First-principles data

## AuGa(11-20) surface (P6₃/mmc), 5.8-Å-thick slab
r2SCAN results
nearest-neighbor distance averaged over all atoms: 2.578 Å
vertical distance between the film's topmost and bottommost nuclei: 3.701 Å
minimum atomic pair distance r_min: 2.575 Å

## TaPtAl(110) surface (F-43m), 10.6-Å-thick slab
r2SCAN results
nearest-neighbor distance averaged over all atoms: 2.548 Å
vertical distance between the film's topmost and bottommost nuclei: 8.494 Å
minimum atomic pair distance r_min: 2.462 Å

## Ba₂CaAu(11-20) surface (R3m), 8.9-Å-thick slab
r2SCAN results
nearest-neighbor distance averaged over all atoms: 3.144 Å
vertical distance between the film's topmost and bottommost nuclei: 8.367 Å
minimum atomic pair distance r_min: 2.893 Å

## CrPd4, (001) film, about 8 Å thick, with V for the outermost Cr
PBEsol results
remark: doubtful
nearest-neighbor distance averaged over all atoms: 2.576 Å
out-of-plane distance between the outermost atoms: 5.852 Å
nearest-neighbor distance between a substituted site and the rest of the film: 2.499 Å

## Ti₄Ru(11-20) surface (R-3m), 6.6-Å-thick slab
r2SCAN results
nearest-neighbor distance averaged over all atoms: 2.563 Å
vertical distance between the film's topmost and bottommost nuclei: 4.645 Å
minimum atomic pair distance r_min: 2.521 Å

## Zr₈Au(100) surface (I4/mmm), 19.1-Å-thick slab
r2SCAN results
nearest-neighbor distance averaged over all atoms: 3.038 Å
vertical distance between the film's topmost and bottommost nuclei: 17.41 Å
minimum atomic pair distance r_min: 2.724 Å

## strontium orthosilicate(010) surface (Fddd), 12.7-Å-thick slab
HSE06 results
nearest-neighbor distance averaged over all atoms: 1.858 Å
vertical distance between the film's topmost and bottommost nuclei: 12.00 Å
minimum atomic pair distance r_min: 1.619 Å

## WMo2S5Te (Cm), sheet, 2 layers
r2SCAN+D3(BJ) results
nearest-neighbor distance averaged over all atoms: 2.433 Å
out-of-plane distance between the outermost atoms: 10.05 Å
mean layer spacing: 6.512 Å